DFT results

[PBEsol] Zn4Pd4La3 (No. 12), Li_Pd (next to 3 La and 6 Zn), site fraction 1/12: mean density of states in a window of roughly ±0.4 eV centred on EF = 0.568 states/eV per atom
[v2-sregTM] Sn6Au3Ni2Co (No. 12), Pd_Ni, with 25% palladium: mean density of states in a window of roughly ±0.4 eV centred on EF = 0.487 states/eV per atom
[PBEsol] Hf4O (No. 43) (remark: without LO-TO splitting): maximum zone-center phonon frequency (no LO-TO splitting) = 461 1/cm
[PBEsol] Cu2CdSiS3Se (Cm) (remark: without LO-TO splitting): maximum zone-center phonon frequency (no LO-TO splitting) = 488 1/cm